gaseous AlMe2(nBu), name: butyldimethylaluminium
functional: G0W0@ωB97X-D3(BJ)//ωB97X-D3(BJ)
remark: not checked against measurements
binding energy of occupied level 14 (counted from the highest, with levels of like energy grouped): 23.1 eV
binding energy of occupied level 15 (counted from the highest, with levels of like energy grouped): 25.3 eV

gaseous Sn(tBu)(NMe2), name: (tert-butyl)(dimethylamido)tin
functional: G0W0@ωB97X-D3(BJ)//ωB97X-D3(BJ)
remark: not checked against measurements
binding energy of occupied level 14 (counted from the highest, with levels of like energy grouped): 20.0 eV
binding energy of occupied level 15 (counted from the highest, with levels of like energy grouped): 22.1 eV
binding energy of occupied level 16 (counted from the highest, with levels of like energy grouped): 22.7 eV
binding energy of occupied level 17 (counted from the highest, with levels of like energy grouped): 24.9 eV
binding energy of occupied level 18 (counted from the highest, with levels of like energy grouped): 27.1 eV